{"compound": "GaAs, doped with 10^17 cm⁻³ Zn, grown at 900 °C with anion share 0.75", "method": "VASP (PBEsol)", "log10 of the hole concentration in cm⁻³": 17.00, "log10(compensating charge concentration [cm^-3])": 15.43, "log₁₀ solid solubility (cm⁻³)": 20.86, "dopant supersaturation [eV]": -1.53}
{"compound": "N-doped Cu₂O (10^18 cm⁻³) grown at 950 °C with an anion share of 1", "method": "Our DFT code (r²SCAN)", "log10 of the hole concentration in cm⁻³": 20.35, "log10(compensating charge concentration [cm^-3])": 16.54, "dopant supersaturation [eV]": 0.266}
{"compound": "Al-doped 4H-SiC (N_Al = 10^20.25 cm⁻³, T_growth = 2000 °C, anion share = 0.8)", "method": "VASP (PBEsol with hybrid band edges)", "log10 of the hole concentration in cm⁻³": 17.70, "log10(compensating charge concentration [cm^-3])": 18.35, "dopant supersaturation [eV]": 0.128}
{"compound": "Na-doped SnS (10^18.75 cm⁻³) grown at 520 °C with an anion share of 1", "method": "Our DFT code (r²SCAN)", "log10 of the hole concentration in cm⁻³": 20.09, "thermal ionisation energy of the acceptor [eV]": 0.00141, "log10(compensating charge concentration [cm^-3])": 13.34, "dopant supersaturation [eV]": -0.404}
{"compound": "CuInS₂ grown in a hydrogen ambient (10^−2 bar, 750 °C, anion share 1, Cu share 1) with Zn at a doping level of 10^18.5 cm⁻³ and given a post-growth anneal at 400 °C", "method": "Our DFT code (r²SCAN)", "remark": "hydrogen from H2 or its compound with the anion, whichever gives it the lower chemical potential", "log10 of the hole concentration in cm⁻³": 20.91, "thermal ionisation energy of the acceptor [eV]": 0.0495, "log10(compensating charge concentration [cm^-3])": 16.99, "dopant supersaturation [eV]": -0.635}
{"compound": "Be-doped GaAs (10^19.1 cm⁻³) grown at 500 °C with an anion share of 0.6", "method": "VASP (PBEsol with hybrid band edges)", "log10 of the hole concentration in cm⁻³": 19.10, "thermal ionisation energy of the acceptor [eV]": 0.0202, "dopant supersaturation [eV]": -0.113}
{"compound": "zinc-doped CuI with a dopant concentration of 10^15 cm⁻³, annealed at 200 °C after growth at 280 °C, an anion share of 1 and a hydrogen partial pressure of 10^−3 bar", "method": "VASP (PBEsol with hybrid band edges)", "remark": "hydrogen from H2 or its compound with the anion, whichever gives it the lower chemical potential", "log10 of the hole concentration in cm⁻³": 19.28, "log10(compensating charge concentration [cm^-3])": 17.17}
{"compound": "SnSe, doped with 10^17.5 cm⁻³ Li, grown at 700 °C with anion share 1", "method": "VASP (PBEsol with hybrid band edges)", "log10 of the hole concentration in cm⁻³": 19.75, "log10(compensating charge concentration [cm^-3])": 15.94, "dopant supersaturation [eV]": -0.650}
{"compound": "Si, doped with 10^18.7 cm⁻³ Ga and 10^20 cm⁻³ Sn, grown at 750 °C with 10^0 bar of hydrogen", "method": "VASP (PBEsol with hybrid band edges)", "log10 of the hole concentration in cm⁻³": 18.57, "log10(compensating charge concentration [cm^-3])": 13.2}
{"compound": "Nb-doped WSe₂ (10^19.5 cm⁻³) grown at 1100 °C with an anion share of 0.85", "method": "VASP (PBEsol)", "log10 of the hole concentration in cm⁻³": 19.39, "dopant supersaturation [eV]": -0.870}
{"compound": "Nb-doped WS₂ (10^17 cm⁻³) grown at 900 °C with an anion share of 0", "method": "VASP (PBEsol with hybrid band edges)", "log10 of the hole concentration in cm⁻³": 16.32, "dopant supersaturation [eV]": -1.08}
{"compound": "10^20.3 cm⁻³ Ga-doped silicon grown at a temperature of 650 °C", "method": "VASP (PBEsol)", "log10 of the hole concentration in cm⁻³": 20.30, "log10(compensating charge concentration [cm^-3])": 14.27, "log₁₀ solid solubility (cm⁻³)": 19.23, "dopant supersaturation [eV]": 0.335}
{"compound": "CdTe–ZnTe alloy (40% ZnTe) doped with Li to 10^17.75 cm⁻³ and grown at 1000 °C at anion share 1", "method": "Our DFT code (r²SCAN)", "log10 of the hole concentration in cm⁻³": 19.27, "log₁₀ solid solubility (cm⁻³)": 21.09, "dopant supersaturation [eV]": -1.04}
{"compound": "phosphorus-doped WS₂ with a dopant concentration of 10^20.62 cm⁻³, grown at 1100 °C with anion share 0.75 and a hydrogen partial pressure of 10^0 bar", "method": "VASP (PBEsol)", "remark": "hydrogen from H2 or its compound with the anion, whichever gives it the lower chemical potential", "log10 of the hole concentration in cm⁻³": 20.52, "log10(compensating charge concentration [cm^-3])": 19.59, "log₁₀ solid solubility (cm⁻³)": 18.47, "dopant supersaturation [eV]": 1.02}
{"compound": "Zn-doped GaSb (10^20.6 cm⁻³) grown at 700 °C with an anion share of 0.73", "method": "HSE (33% exact exchange) defect energies in mass action", "log10 of the hole concentration in cm⁻³": 20.57}
{"compound": "arsenic-doped WSe₂ with a dopant concentration of 10^17.1 cm⁻³, annealed at 425 °C after growth at 900 °C, an anion share of 0.3 and a hydrogen partial pressure of 10^−3.5 bar", "method": "VASP (PBEsol with hybrid band edges)", "log10 of the hole concentration in cm⁻³": 16.44, "dopant supersaturation [eV]": -0.657}
{"compound": "beryllium-doped GaP with a dopant concentration of 10^18.35 cm⁻³, annealed at 350 °C after growth at 850 °C, an anion share of 0.5 and a hydrogen partial pressure of 10^−3.5 bar", "method": "HSE (33% exact exchange) defect energies in mass action", "log10 of the hole concentration in cm⁻³": 18.25, "log10(compensating charge concentration [cm^-3])": 14.75, "dopant supersaturation [eV]": -0.295}
{"compound": "ZnTe, doped with 10^17.27 cm⁻³ Li, grown at 770 °C with anion share 1", "method": "HSE (33% exact exchange) defect energies in mass action", "log10 of the hole concentration in cm⁻³": 17.55, "log10(compensating charge concentration [cm^-3])": 13.5, "log₁₀ solid solubility (cm⁻³)": 19.89, "dopant supersaturation [eV]": -0.802}
{"compound": "GaSe, doped with 10^20.2 cm⁻³ Cd, grown at 650 °C with anion share 0.6", "method": "Our DFT code (r²SCAN)", "log10 of the hole concentration in cm⁻³": 18.36, "log10(compensating charge concentration [cm^-3])": 19.73, "log₁₀ solid solubility (cm⁻³)": 17.53, "dopant supersaturation [eV]": 0.649}
{"compound": "10^19 cm⁻³ Ga-doped germanium grown at a temperature of 700 °C", "method": "Our DFT code (r²SCAN)", "log10 of the hole concentration in cm⁻³": 19.01, "thermal ionisation energy of the acceptor [eV]": 0.00847, "log₁₀ solid solubility (cm⁻³)": 20.82, "dopant supersaturation [eV]": -0.864}
{"compound": "CuInSe₂ with 10^17.2 lithium dopant atoms per cubic centimetre, synthesized at 600 °C with the anion share set to 1 and the copper share to 0.8", "method": "VASP (PBEsol with hybrid band edges)", "log10 of the hole concentration in cm⁻³": 17.07, "log10(compensating charge concentration [cm^-3])": 20.41, "dopant supersaturation [eV]": -0.800}
{"compound": "SnSe with 10% SnS, doped with 10^20.05 cm⁻³ Na, grown at 400 °C with anion share 0.85", "method": "VASP (PBEsol)", "log10 of the hole concentration in cm⁻³": 20.06, "thermal ionisation energy of the acceptor [eV]": 0.00146, "log10(compensating charge concentration [cm^-3])": 13.08, "log₁₀ solid solubility (cm⁻³)": 20.42, "dopant supersaturation [eV]": -0.146}
{"compound": "SnSe with 35% SnS, doped with 10^19.86 cm⁻³ Na, grown at 510 °C with anion share 1", "method": "HSE (33% exact exchange) defect energies in mass action", "log10 of the hole concentration in cm⁻³": 19.86, "log10(compensating charge concentration [cm^-3])": 16.45, "log₁₀ solid solubility (cm⁻³)": 19.70, "dopant supersaturation [eV]": 0.0567}
{"compound": "CuAlO₂–CuGaO₂ alloy (50% CuGaO₂) doped with Mg to 10^20.7 cm⁻³, grown at 1050 °C, anion share 0.6, copper share 1 and a hydrogen partial pressure of 10^0 bar, with a post-growth anneal at 500 °C", "method": "Our DFT code (r²SCAN)", "remark": "hydrogen from H2 or its compound with the anion, whichever gives it the lower chemical potential", "log10 of the hole concentration in cm⁻³": 19.78, "dopant supersaturation [eV]": -0.626}